We ran r²SCAN+rVV10 on Mn<sub>2</sub>Te<sub>2</sub>Se in C2/m and found that its magnetic moment is 0.06 μB per atom. We ran r²SCAN+U+rVV10 on CoMoF6 in R-3 and found that its magnetic moment is 0.12 μB per atom. When Bi<sub>2</sub>IrVTe<sub>6</sub> in P2<sub>1</sub> is calculated with r²SCAN+rVV10, the magnetic moment is 0.00 μB per atom. When Mg2TeSe in I-42d is calculated with r²SCAN+rVV10, the magnetic moment is 0.00 μB per atom. When AgFeO(SeO3) in P1 is calculated with r²SCAN+U+rVV10, the magnetic moment is 0.00 μB per atom. When Sc2CrMoN5 in P3m1 is calculated with r2SCAN meta-GGA, the magnetic moment is 0.00 μB per atom. When Li<sub>4</sub>CaTeI<sub>4</sub> in C2/m is calculated with r2SCAN meta-GGA, the magnetic moment is 0.00 μB per atom. When CsCuS in Cmcm is calculated with r²SCAN+rVV10, the magnetic moment is 0.00 μB per atom. We ran r²SCAN+rVV10 on CdTe<sub>2</sub> in Pa-3 and found that its magnetic moment is 0.00 μB per atom. We ran r²SCAN+rVV10 on Hg<sub>2</sub>CdI<sub>4</sub> in I-42m and found that its magnetic moment is 0.00 μB per atom. We ran r2SCAN meta-GGA on Ta<sub>2</sub>MoN in Amm2 and found that its magnetic moment is 0.00 μB per atom. When Be<sub>2</sub>AlPN<sub>4</sub> in I-42m is calculated with r2SCAN meta-GGA, the magnetic moment is 0.00 μB per atom. We ran r2SCAN meta-GGA on CaLaScHfO<sub>6</sub> in P2<sub>1</sub> and found that its magnetic moment is 0.00 μB per atom. We ran r2SCAN meta-GGA on LaF in F-43m and found that its magnetic moment is 0.00 μB per atom. When TiZnSn<sub>6</sub> in Pbcm is calculated with r2SCAN meta-GGA, the magnetic moment is 0.00 μB per atom. When MgHgSeS in R3m is calculated with r²SCAN+rVV10, the magnetic moment is 0.00 μB per atom.